At the HSE06+D3 level, tetragonal Al4As4CdSe [I-4, #82] shows a computed least direct gap of 2.54 eV, a computed band gap with spin-orbit coupling of 2.23 eV, a density of 4.32 g/cm³ and an energy above competing phases of 58 meV/atom.
At the HSE06 level, monoclinic Ba2O8P2Zn [C2/m, #12] shows a computed least direct gap of 5.70 eV and a computed band gap with spin-orbit coupling of 5.42 eV.
According to HSE06, monoclinic BaCl5Y [C2/c, #15] has a computed least direct gap of 5.45 eV and a computed band gap with spin-orbit coupling of 5.39 eV.
According to HSE06, monoclinic BiInS2Se [P2_1/m, #11] has a computed least direct gap of 2.01 eV and a computed band gap with spin-orbit coupling of 1.28 eV.
At the HSE06 level, orthorhombic AsMoNaO6 [Pna2_1, #33] shows a computed least direct gap of 4.14 eV.
According to HSE06, hibonite (calcium hexaaluminate) has a computed least direct gap of 6.39 eV.
According to HSE06, rhombohedral Bi2MgTe4 [R-3m, #166] has a computed least direct gap of 1.18 eV.
According to r²SCAN, Ruddlesden-Popper Ba2O4Zr has a computed least direct gap of 3.76 eV.
According to HSE06, orthorhombic PbS4Sc2 [Pnma, #62] has a computed least direct gap of 2.59 eV and a computed band gap with spin-orbit coupling of 2.19 eV.
At the HSE06 level, monoclinic GeS3Si [P2_1/c, #14] shows a computed least direct gap of 2.96 eV and a computed band gap with spin-orbit coupling of 2.94 eV.
At the HSE06 level, hexagonal BaO4Sn3 [P-62c, #190] shows a computed least direct gap of 2.56 eV and a computed band gap with spin-orbit coupling of 2.56 eV.
According to HSE06, Ag16Cd7TiSi8O32 [P1] has a computed least direct gap of 1.09 eV.
According to HSE06, orthorhombic AgRb2Se4V [Fddd, #70] has a computed least direct gap of 2.10 eV.
At the HSE06 level, trigonal CaNSi [P-3m1, #164] shows a computed least direct gap of 0.33 eV.
According to r2SCAN+rVV10, tetragonal carbon dioxide [P4_2/mnm, #136] has a computed least direct gap of 7.70 eV.
At the HSE06 level, kesterite Ag2Se4SiZn shows a computed least direct gap of 1.98 eV.